Calculated properties

Within derived from HSE06, and from the study of doping limits (r2SCAN, against HSE06's band edges), Ag2MgGeTe4 in I-4 is found to have a span between the two doping limits of 0.50 eV. ErNiO₃ perovskite in P2₁/c, no. 14 was studied in r2SCAN+U (remark: 4f levels left out), where its calculated band gap equals 0.4 eV. Within DFT (r2SCAN), a (102)-oriented orthorhombic ReGe₂ surface in Pnma, no. 62 is found to have a work function of 4.7 eV. Within RPBE, a (110)-oriented cubic TiTa₃ surface in Fm3̄m, no. 225 is found to have an adsorption energy of H by RPBE of -0.90 eV, an adsorption energy of N by RPBE of -2.76 eV and an adsorption energy of H less that of N by RPBE of 1.86 eV. Within DFT (r2SCAN), hexagonal SrPd₃Zn₂ in P6/mmm, no. 191 is found to have a volume of 18 Å³/atom. Within DFT (r2SCAN), monoclinic Ba₄PbBi₃O₁₂ in C2/m, no. 12 is found to have a volume of 16 Å³/atom. Within RPBE, a (113̄)-oriented monoclinic ScNi₃Si₂ surface in C2/m, no. 12 is found to have an adsorption energy of H by RPBE of -0.579 eV, an adsorption energy of CO by RPBE of -1.51 eV and an adsorption energy of H less that of CO by RPBE of 0.93 eV. Within r2SCANh, monoclinic Mg₇Hg₈NiO₁₆ in C2/m, no. 12 (remark: the magnetic order is undecided) is found to have a net moment of 0.1 μB/atom.